DFT results

1. gas-phase AsH3⁺ formation via e⁻ + GaCl(AsH3) → GaCl + AsH3⁺ + 2e⁻: B2GP-PLYP-D3(BJ)//ωB97X-D3(BJ) (remark: not checked against measurements) 0 K thermochemical threshold energy 9.81 eV
2. gas-phase dissociative ionization e⁻ + SiF3(Me-amd) → SiF3 + Me-amd⁺ (rearranged) + 2 e⁻, Me-amd: N,N'-dimethylacetamidinato: PBE0-D3(BJ)//ωB97X-D3(BJ) (remark: not checked against measurements) 0 K thermochemical threshold energy 12.77 eV
3. the gas-phase dissociative electron attachment e⁻ + Ta(O)Me3 → Ta(O)Me2⁻ + CH3: PBE0-D3(BJ)//ωB97X-D3(BJ) (remark: not checked against measurements) 0 K thermochemical threshold energy 2.51 eV
4. reaction InFI(g) + e⁻ → InF⁺(g) + I(g) + 2e⁻: ωB97M-V//ωB97X-D3(BJ) (remark: not checked against measurements) 0 K thermochemical threshold energy 10.66 eV
5. reaction CoH2F(g) + e⁻ → CoHF⁺(g) + H(g) + 2e⁻: CCSD(T)//ωB97X-D3(BJ) (remark: not checked against measurements; some of this molecule's thresholds have a large triples correction; a ground state's spin is unsure; a species has a lower, rearranged form) 0 K thermochemical threshold energy 11.34 eV
6. reaction TeO2Cl2(g) + e⁻ → TeOCl2⁺(g) + O(g) + 2e⁻: r2SCAN-D4//ωB97X-D3(BJ) (remark: not checked against measurements) 0 K thermochemical threshold energy 12.33 eV
7. BaI⁻ + I dissociation channel of electron attachment to an isolated BaI2 molecule: ωB97M-V//ωB97X-D3(BJ) (remark: not checked against measurements) 0 K thermochemical threshold energy 2.69 eV
8. BFI⁻ + F dissociation channel of electron attachment to an isolated BF2I molecule: ωB97M-V//ωB97X-D3(BJ) (remark: not checked against measurements) 0 K thermochemical threshold energy 5.05 eV
9. ionizing electron–molecule collision e + Al(O2CH) → O2CH + Al⁺ + 2e in the gas phase: CCSD(T)//ωB97X-D3(BJ) (remark: not checked against measurements) 0 K thermochemical threshold energy 11.48 eV
10. the gas-phase dissociative electron attachment e⁻ + SiFClI2 → SiFClI⁻ + I: B2GP-PLYP-D3(BJ)//ωB97X-D3(BJ) (remark: not checked against measurements) 0 K thermochemical threshold energy 0.17 eV
11. formation of the WI2⁺/I⁻ ion pair in electron collisions with free WI3 molecules: r2SCAN-D4//ωB97X-D3(BJ) (remark: not checked against measurements) 0 K thermochemical threshold energy 7.70 eV
12. gas-phase ion-pair formation e⁻ + iPr → CMe2⁺ + H⁻ + e⁻, parent molecule: isopropyl radical: r2SCAN-D4//ωB97X-D3(BJ) (remark: not checked against measurements) 0 K thermochemical threshold energy 11.10 eV
13. gas-phase dissociative ionization e⁻ + GeCl4(py) → GeCl3(py) + Cl⁺ + 2 e⁻, py: pyridine: r2SCAN-D4//ωB97X-D3(BJ) (remark: not checked against measurements) 0 K thermochemical threshold energy 16.23 eV
14. ionizing electron–molecule collision e + Rh(C2H4) → C2H4 + Rh⁺ + 2e in the gas phase: r2SCAN-D4//ωB97X-D3(BJ) (remark: not checked against measurements; an atom's spin-orbit lowering may be too small) 0 K thermochemical threshold energy 9.62 eV
15. gas-phase dissociative ionization e⁻ + Hf(NMe2)(OH)3 → Hf(NMe2)(OH)2⁺ + OH + 2 e⁻: PBE0-D3(BJ)//ωB97X-D3(BJ) (remark: not checked against measurements) 0 K thermochemical threshold energy 11.42 eV
16. the gas-phase dissociative electron attachment e⁻ + Mo(C6H6)(CO)2 → Mo(C6H6)(CO)⁻ + CO: r2SCAN-D4//ωB97X-D3(BJ) (remark: not checked against measurements) 0 K thermochemical threshold energy 1.52 eV
17. the gas-phase ion-pair formation e⁻ + SnMe(OMe)3 → Sn(OMe)3⁻ + CH3⁺ + e⁻: r2SCAN-D4//ωB97X-D3(BJ) (remark: not checked against measurements) 0 K thermochemical threshold energy 9.72 eV
18. gas-phase PH3⁺ formation via e⁻ + SbCl3(PH3) → SbCl3 + PH3⁺ + 2e⁻: ωB97M-V//ωB97X-D3(BJ) (remark: not checked against measurements) 0 K thermochemical threshold energy 9.99 eV
19. the gas-phase dissociative electron attachment e⁻ + HfEtCl → HfCl⁻ + C2H5: CCSD(T)//ωB97X-D3(BJ) (remark: not checked against measurements; the spin-orbit correction may lower a closed shell slightly too much) 0 K thermochemical threshold energy 2.55 eV
20. reaction RuO2I(g) + e⁻ → RuOI⁺(g) + O(g) + 2e⁻: ωB97M-V//ωB97X-D3(BJ) (remark: not checked against measurements; unsure, as CCSD(T) disagrees; a ground state's spin is unsure; spin-contaminated) 0 K thermochemical threshold energy 13.57 eV
21. gas-phase dissociative electron attachment e⁻ + AuMe(CNMe) → AuMe⁻ + CNMe, CNMe: methyl isocyanide: CCSD(T)//ωB97X-D3(BJ) (remark: not checked against measurements) 0 K thermochemical threshold energy 1.18 eV
22. gas-phase dissociative ionization e⁻ + Al(allyl)Me2 → AlMe2⁺ + allyl + 2 e⁻: B2GP-PLYP-D3(BJ)//ωB97X-D3(BJ) (remark: not checked against measurements) 0 K thermochemical threshold energy 8.99 eV
23. the gas-phase dissociative ionization e⁻ + Ni(OMe) → Ni + OCH3⁺ (rearranged) + 2 e⁻: B2GP-PLYP-D3(BJ)//ωB97X-D3(BJ) (remark: not checked against measurements; the double hybrid and the other functionals disagree; spin-contaminated; an electronic state is unsure) 0 K thermochemical threshold energy 9.14 eV
24. SiBr⁻ + I dissociation channel of electron attachment to an isolated SiBrI molecule: CCSD(T)//ωB97X-D3(BJ) (remark: not checked against measurements) 0 K thermochemical threshold energy 1.46 eV